Calculated properties

| compound | symmetry | case | functional | remark | formation energy [eV] |
|---|---|---|---|---|---|
| MgHf4S8 | C2/m | neutral Hf vacancy defect (Vac_Hf) (site 1 of 2), 26-atom supercell, elemental reference states | PBEsol | - | 4.07 |
| BaFe2Al9 | P6/mmm | neutral Al vacancy (2-fold site), 24-atom cell, from the pure elements | PBEsol | - | 2.80 |
| Ra2MgF6 | I4/mmm | neutral Ra vacancy defect (Vac_Ra), 45-atom supercell, elemental reference states | MS2 | doubtful: it includes the strain energy of another functional's geometry | 12.98 |
| Hf2ZrVSe8 | P2/m | neutral Hf vacancy defect (Va_Hf) (site 2 of 2), 24-atom supercell, elemental reference states | PET-OMat-S (machine-learned potential) | doubtful: it includes the strain energy of another functional's geometry | 6.77 |
| InGa5Sb6 | R3 | neutral Sb interstitial, 24-atom cell, from the pure elements | r2SCAN | - | 3.33 |
| ScHfN2 | R-3m | neutral Hf vacancy defect (Vac_Hf), 28-atom supercell, elemental reference states | PBEsol | - | 4.03 |
| Ga7P2AsSb4 | R3m | neutral P vacancy defect (Vac_P) (site 2 of 2), 42-atom supercell, elemental reference states | r2SCAN+SOC | doubtful: it includes the strain energy of another functional's geometry | 2.51 |
| V8Rh | I4/mmm | neutral vanadium vacancy defect (Va_V) (next to 8 V), Rh-rich limit, 27-atom supercell | r2SCAN | - | 2.72 |
| PbSnSeTe | Pmm2 | neutral Sn vacancy defect (Vac_Sn) (next to 4 Se and 2 Te), 32-atom supercell, elemental reference states | r2SCAN | - | 0.94 |
| CaCrF6 | R-3 | neutral F vacancy defect (Vac_F), 32-atom supercell, elemental reference states | r2SCAN | - | 3.02 |
| Sr2AgCu3P4 | P-4m2 | neutral Cu vacancy defect (Vac_Cu) (4-fold site), 30-atom supercell, elemental reference states | LDA | doubtful: it includes the strain energy of another functional's geometry | 0.80 |
| Pd3Tl2Se2 | R-3m | neutral Tl vacancy defect (Vac_Tl) (8-fold site), 28-atom supercell, elemental reference states | r2SCAN | - | 1.50 |